Calculated properties

At the r²SCAN+rVV10 level, Au/Mo(110) (single adatom, 3% biaxial compression) shows an adatom–Mo bond length (shortest) at the most stable site of 2.67 Å, a vertical distance above the outermost atom of the clean surface, at the minimum-energy site of 2.14 Å, a net atomic charge from Bader analysis at the most stable site of -0.54 e and an adatom local spin magnetic moment, magnitude, by Hirshfeld analysis at the energetically most favourable site of 0.00 μ_B.